{"formula": "SiO2 film on the Si(001) substrate in model 2", "case": "Si atom (bonded to 3 Si at 2.29 to 2.33 Å; 3.9 Å from the defect's centre; 2.9 Å into the Si from the interface) at a Si dangling bond (backed by two O and one Si) (charge +1; at the interface) in a stack", "xc": "HSE06", "remark": "one small model of the interface; the defect has rebonded away from its first site", "ground-state IAO charge of Si [e]": 0.16}
{"formula": "SiO2 on Si0.75Ge0.25(001) strained to Si", "case": "Si atom (bonded to 1 O at 1.66 Å, 2 Si at 2.36 to 2.60 Å and 1 Ge at 2.40 Å; 1.4 Å from the defect's centre; 0.8 Å into the Si0.75Ge0.25 from the interface) at an O vacancy (charge 0; 0.3 Å into the Si0.75Ge0.25 from the interface) in a stack", "xc": "HSE06", "remark": "one small model of the interface; the alloy is an ordered stand-in", "ground-state IAO charge of Si [e]": 0.58}
{"formula": "HfO2-on-SiO2 dielectric stack on the (110) surface of silicon", "case": "Si atom (bonded to 3 Si at 2.31 to 2.33 Å; 0.0 Å from the defect's centre; 0.6 Å into the Si from the Si/SiO2 interface at the channel's lower face) at a Si dangling bond (backed by three Si, a centre of the Pb family) (charge -1; 0.6 Å into the Si from the Si/SiO2 interface at the channel's lower face) in a stack", "xc": "HSE06", "remark": "one small model of the interface", "ground-state IAO charge of Si [e]": -0.36}